DFT results

At the HSE06 level, a nickel-on-gallium substitution in ordered Ga0.125Al0.875N (space group #8) (alloy with an ordered atomic arrangement) shows a distance from the Ni atom to its nearest neighbour, N (charge -2) of 2.02 Å and a displacement of the Ni atom from the lattice site (charge -2) of 0.25 Å.
According to PBEsol + Boltzmann transport with a constant mean free path, D022 HfGa3 (space group #139) (geometry optimized at the r²SCAN level) (remark: not checked against measurements) has a transverse orbital magnetoresistance Δρ/ρ (averaged over three axes, with field times mean free path at 100 T nm) of 0.67 %, a transverse orbital magnetoresistance Δρ/ρ (averaged over three axes, with field times mean free path at 1000 T nm) of 26 %, a longitudinal orbital magnetoresistance Δρ/ρ (averaged over three axes, with field times mean free path at 100 T nm) of 0.32 % and a longitudinal orbital magnetoresistance Δρ/ρ (averaged over three axes, with field times mean free path at 1000 T nm) of 10 %.
According to PBEsol ΔSCF on r2SCAN+rVV10 geometries, a C atom (bonded to 3 H and C; one of 2 alike) of gaseous (diethylamino)silane (SiH3(NEt2)) (single molecule in vacuum) has a core-level C 1s binding energy (from the vacuum level, calibrated to one measured line) of 290.51 eV and a core-level C 1s binding-energy shift (relative to C bonded to 4 H in gaseous CH4) of -0.33 eV.
According to r2SCAN+rVV10, a 7-layer stack of BN in Ab Bc Ca Ab Bc Ca Ab stacking (anion positions in capital letters, lowest atomic plane first) (remark: not checked against measurements) has an interlayer binding energy (per interface) of 21.80 meV/Å².
According to RPBE//rev-vdW-DF2, the ligand-dissociation step Ru(cyclo[CCHCHCHCHCH])* ⟶ Ru* + cyclo[CCHCHCHCHCH]* at the Ru(10-11) surface has an activation barrier from the adsorbed reactant of 0.57 eV.
According to harmonic transition-state theory on r2SCAN+rVV10//rev-vdW-DF2, the reaction W(N(CH3)2)* + H* → W* + HN(CH3)2* on W(110) (remark: the same calculation in rev-vdW-DF2 missed its lab check on barriers; the saddle is only one stage's, and another may be higher; DFT didn't follow the whole path) has a log10 of the forward rate constant in s⁻¹ (200 °C, per site at unit coverages) of -1.7, a log10 of the forward rate constant in s⁻¹ (300 °C, per site at unit coverages) of 1.0, a log10 of the forward rate constant in s⁻¹ (400 °C, per site at unit coverages) of 2.9 and a log10 of the backward rate constant in s⁻¹ (300 °C, per site at unit coverages) of 8.0.
At the PBEsol level, H at the Σ17 (410)[001] symmetric tilt grain boundary in fcc Cu (boundary loaded with 1.26 solute atoms per nm²) (remark: the same calculation in r2SCAN missed its lab check) shows a segregation energy from its most stable site in bulk Cu (negative if bound) (most stable site) of -0.26 eV.
At the harmonic transition-state theory on r2SCAN+rVV10//rev-vdW-DF2 level, MoF6* → MoF5* + F* on Si-terminated tetragonal MoSi2(112) with 16.9 preadsorbed Si atoms/nm² (1.24 nm² surface supercell) (remark: the same calculation in rev-vdW-DF2 missed its lab check on clean surfaces' barriers; the layer has a lower arrangement that the search missed; the surface itself rearranges; counts from the reactant's rearranged layer; only an estimate, as no saddle converged; further bonds break past the saddle) shows a log10 of the reaction probability per collision from the gas (300 °C) of 0.0.
At the r2SCAN+rVV10 level, the reaction H2S → SH* + H* (dissociative adsorption) on bare α-quartz SiO2(0001), closed by siloxane bridges (1.44 nm² cell) shows a zero-point correction to the adsorption energy before reaction of 0.03 eV.
According to PBEsol, the vacancy-mediated jump of one Pd solute atom into an adjacent vacant Nb site in niobium (space group #229) (migration path of 2.86 Å, initial-to-final site vector (0.5, 0.5, 0.5) in crystal coordinates) (remark: not checked against measurements) has an energy barrier of 1.14 eV.
According to ωB97M-V//ωB97X-D3(BJ), the gas-phase oxidative-addition pathway from Co(CH2CHCH2)(CO)2 + SiH2Cl2 to Co(CH2CHCH2)(SiH2Cl)Cl(CO)2 has a Eckart tunneling factor at the highest transition state (100 °C) of 1, a Eckart tunneling factor at the highest transition state (200 °C) of 1, a Eckart tunneling factor at the highest transition state (300 °C) of 1 and a Eckart tunneling factor at the highest transition state (400 °C) of 1.
At the LAK + Boltzmann transport with a constant mean free path level, Li2PtSb (space group #216) (geometry optimized at the r²SCAN level) (remark: the same calculation in r2SCAN missed its lab check) shows an ordinary weak-field Hall coefficient at 295 K (negative if electron-like) of 2.57 ×10⁻¹⁰ m³/C.
At the r2SCAN ΔSCF on r2SCAN+rVV10 geometries level, an O atom (in ClMoO2; bonded to Mo; accepting an H bond from S; one of 2 alike) of the adsorbed product of the step S-H* + MoO2Cl2 → S-MoO2Cl* + HCl on zinc-blende ZnS(110), with one H2S for each top Zn, a third of them split into SH and H (adsorbed at a surface density of 0.82 × 10¹⁴ per cm²) (remark: not checked against measurements; the surface is metastable, as it has a lower form; the product may have lower forms; less sure, as electrons probably drifted into a level that the hole pulls down) shows a core-level O 1s binding-energy shift (relative to O bonded to Mo in gaseous MoO2Cl2) of -2.83 eV and a final-state (screening) part of the O 1s shift (relative to O bonded to Mo in gaseous MoO2Cl2) of -1.72 eV.
At the transition-state theory on r2SCAN+rVV10 level, one Xe atom in a-SiCN:H with 39 at.% H (modeled as Si36N22C28H54) (at one supercell's bottleneck, with a closest Xe–H contact of 2.59 Å and its centre 0.98 Å from the nearest atom of the empty host) (remark: not checked against measurements; the glass is a bond-switching model; uncertain by an order of magnitude or more; a real film may be far more permeable) shows a log10 of the permeability in mol/(m s Pa) (that cell's, dilute gas, 25 °C) of -38.9, a log10 of the permeability in mol/(m s Pa) (that cell's, dilute gas, 200 °C) of -29.9 and a log10 of the permeability in mol/(m s Pa) (that cell's, dilute gas, 400 °C) of -25.3.
According to r2SCAN, the hcp Ru(0001) / 7 atomic planes of N-terminated rock-salt TiN(111) / bcc Mo(110) junction (bottom-to-top order, 15:12:14 commensurate interface supercell (surface cells per layer), max. strain 3.8%, layer-to-layer twist of close-packed rows 19°, then 0°) (remark: an idealized interface) has an interlayer spacing (between the lower Ru and the TiN) of 1.78 Å, a shortest Ru-N distance (between the lower Ru and the TiN) of 1.98 Å and a shortest Ru-Ti distance (between the lower Ru and the TiN) of 2.86 Å.
According to r2SCAN+rVV10, a surface O atom (bonded to Ga, Zn and In, and to In of the adsorbate; 1.9 Å below the adsorbate-free surface's top heavy atom) beside intact adsorbed In(NMe2)3 on bare amorphous InGaZnO4 (coverage 0.86 per nm²) (remark: one small patch, and a learned potential made the glass) has a bond length O-Ga of 1.94 Å, a bond length O-Zn of 2.00 Å, a bond length O-In of 2.19 Å and a bond length O-In (to the adsorbate) of 2.18 Å.